Simulation summary

amorphous In-Ga-Zn oxide (In:Ga:Zn = 2:2:1), O atom (bonded to 2 In and 1 Ga at 1.81 to 2.13 Å), defect-free, quenched sample 4 / DFT (r2SCAN) (remark: such values missed their lab check; a learned potential made the glass) / ¹⁷O quadrupole coupling constant (C_Q) 4.95 MHz / EFG asymmetry parameter η 0.21
amorphous InGaZnO4, O atom (bonded to 2 In and 2 Ga; 3.59 Å from the defect) at interstitial H (charge -1; as a hydroxyl; nearest metals Ga at 2.5 Å, In at 2.6 Å, Zn at 2.8 Å, Zn at 2.9 Å and In at 3.1 Å) / HSE06 on r2SCAN geometries (remark: such values missed their lab check; a learned potential made the glass; it may ionize in a larger cell; metals trap two of the electrons, and in HSE06 such forms are almost never as stable as charge +1) / ¹⁷O quadrupole coupling constant (C_Q) 2.77 MHz
amorphous phase of In-Ga-Zn-O with 1:2:1 cation stoichiometry, O atom (bonded to 1 Ga and 2 Zn; 2.84 Å from the defect) at an O vacancy (charge 0; the missing O was bonded to 3 Ga; nearest metals Ga at 1.5 Å, Ga at 1.7 Å, Ga at 2.6 Å, Ga at 3.4 Å and Zn at 3.4 Å) / DFT (r2SCAN) (remark: such values missed their lab check; a learned potential made the glass; the sign means little, as η is near 1) / ¹⁷O quadrupole coupling constant (C_Q) 4.44 MHz / EFG asymmetry parameter η 0.91
amorphous In-Zn-O with In:Zn = 1:3, O atom (bonded to 1 In and 3 Zn; 1.64 Å from the defect) at interstitial H (charge +1; as a hydroxyl; nearest metals Zn at 2.1 Å, Zn at 2.4 Å, In at 2.6 Å, In at 2.7 Å and Zn at 2.7 Å) / HSE06 on r2SCAN geometries (remark: such values missed their lab check; a learned potential made the glass; includes a lasting rearrangement of the glass) / ¹⁷O quadrupole coupling constant (C_Q) -3.87 MHz
amorphous In-Zn oxide (In:Zn = 1:1), O atom (bonded to 3 In and 1 Zn; 3.92 Å from the defect) at an O vacancy holding two H (charge +2; as one H on metal and a hydroxyl; the missing O was bonded to 4 In; nearest metals In at 2.0 Å, In at 2.1 Å, In at 2.4 Å, In at 2.6 Å and In at 3.5 Å) / LAK on r2SCAN geometries (remark: such values missed their lab check; a learned potential made the glass) / ¹⁷O quadrupole coupling constant (C_Q) -1.71 MHz
amorphous In-Ga-O with In:Ga = 2:1, O atom (bonded to 3 In and 1 Ga; 3.01 Å from the defect) at an O vacancy holding one H (charge +1; as H on metal; the missing O was bonded to 2 In and 1 Ga; nearest metals In at 2.0 Å, In at 2.1 Å, Ga at 2.8 Å, In at 3.1 Å and Ga at 3.2 Å) / LAK on r2SCAN geometries (remark: such values missed their lab check; a learned potential made the glass; includes a lasting rearrangement of the glass; the sign means little, as η is near 1) / ¹⁷O quadrupole coupling constant (C_Q) 1.76 MHz
amorphous phase of In-Ga-Zn-O with 3:1:2 cation stoichiometry, O atom (bonded to 4 Zn at 1.94 to 1.99 Å), quenched structure 3, no defects / HSE06 on r2SCAN geometries (remark: such values missed their lab check; a learned potential made the glass; the sign means little, as η is near 1) / ¹⁷O quadrupole coupling constant (C_Q) 0.75 MHz
amorphous phase of In-Ga-Zn-O with 4:2:3 cation stoichiometry, O atom (bonded to 2 Ga and 1 Zn; 1.88 Å from the defect) at interstitial H (charge -1; as a hydroxyl; nearest metals Zn at 2.7 Å, Ga at 2.7 Å, Zn at 2.7 Å, In at 2.8 Å and In at 3.0 Å) / DFT (r2SCAN) (remark: such values missed their lab check; a learned potential made the glass; metals trap two of the electrons, and in HSE06 such forms are almost never as stable as charge +1; includes a lasting rearrangement of the glass) / ¹⁷O quadrupole coupling constant (C_Q) 4.32 MHz / EFG asymmetry parameter η 0.25
amorphous phase of In-Ga-Zn-O with 4:1:1 cation stoichiometry, O atom (bonded to 4 In; 3.56 Å from the defect) at an O vacancy holding one H (charge -1; as H on metal; the missing O was bonded to 3 In and 1 Zn; nearest metals Zn at 1.6 Å, In at 2.1 Å, In at 2.2 Å, In at 3.6 Å and In at 3.7 Å) / LAK on r2SCAN geometries (remark: such values missed their lab check; a learned potential made the glass; it may ionize in a larger cell; metals trap two of the electrons, and in HSE06 such forms are almost never as stable as charge +1; includes a lasting rearrangement of the glass; the sign means little, as η is near 1) / ¹⁷O quadrupole coupling constant (C_Q) -1.74 MHz
amorphous phase of In-Ga-Zn-O with 2:1:1 cation stoichiometry, O atom (bonded to 2 In and 1 Ga at 1.89 to 2.08 Å), quenched structure 6, no defects / HSE06 on r2SCAN geometries (remark: such values missed their lab check; a learned potential made the glass) / ¹⁷O quadrupole coupling constant (C_Q) 4.27 MHz
amorphous phase of In-Ga-Zn-O with 2:1:3 cation stoichiometry, O atom (neighbours Zn at 1.94 Å (which has 4 O), Zn at 1.99 Å (4 O), In at 2.10 Å (6 O), In at 2.25 Å (5 O); 2.75 Å from the defect) at an O vacancy holding one H (charge -1; as H on metal; the missing O was bonded to 2 In and 1 Zn; nearest metals Zn at 1.8 Å, In at 2.1 Å, In at 2.3 Å, In at 3.3 Å and In at 3.4 Å) / LAK on r2SCAN geometries (remark: such values missed their lab check; a learned potential made the glass; metals trap two of the electrons, and in HSE06 such forms are almost never as stable as charge +1; includes a lasting rearrangement of the glass) / ¹⁷O quadrupole coupling constant (C_Q) -2.10 MHz / EFG asymmetry parameter η 0.45
amorphous phase of In-Ga-Zn-O with 1:3:2 cation stoichiometry, O atom (bonded to 1 Ga and 3 Zn; 2.30 Å from the defect) at interstitial H (charge +1; as a hydroxyl; nearest metals Ga at 2.3 Å, Zn at 2.4 Å, Zn at 2.7 Å, Zn at 2.7 Å and Ga at 3.2 Å) / LAK on r2SCAN geometries (remark: such values missed their lab check; a learned potential made the glass) / ¹⁷O quadrupole coupling constant (C_Q) 2.69 MHz
amorphous Ga-Zn-O with Ga:Zn = 2:1, O atom (bonded to 2 Ga and 1 Zn; 2.43 Å from the defect) at an O vacancy holding two H (charge 0; as two H on metals; the missing O was bonded to 3 Ga; nearest metals Ga at 1.6 Å, Ga at 2.2 Å, Ga at 3.1 Å, Zn at 3.2 Å and Ga at 3.3 Å) / LAK on r2SCAN geometries (remark: such values missed their lab check; a learned potential made the glass; the sign means little, as η is near 1) / ¹⁷O quadrupole coupling constant (C_Q) 3.27 MHz
amorphous phase of In-Ga-Zn-O with 3:2:1 cation stoichiometry, O atom (bonded to 2 In and 1 Ga at 1.85 to 2.21 Å), quenched structure 2, no defects / HSE06 on r2SCAN geometries (remark: such values missed their lab check; a learned potential made the glass) / ¹⁷O quadrupole coupling constant (C_Q) 4.43 MHz
amorphous phase of In-Ga-Zn-O with 1:1:4 cation stoichiometry, O atom (bonded to 2 Ga and 1 Zn at 1.84 to 2.04 Å), quenched structure 3, no defects / DFT (r2SCAN) (remark: such values missed their lab check; a learned potential made the glass) / ¹⁷O quadrupole coupling constant (C_Q) 4.86 MHz / EFG asymmetry parameter η 0.12
amorphous In-Zn-O with In:Zn = 1:2, O atom (bonded to 2 In and 2 Zn at 2.07 to 2.17 Å), quenched structure 1, no defects / HSE06 on r2SCAN geometries (remark: such values missed their lab check; a learned potential made the glass) / ¹⁷O quadrupole coupling constant (C_Q) 1.87 MHz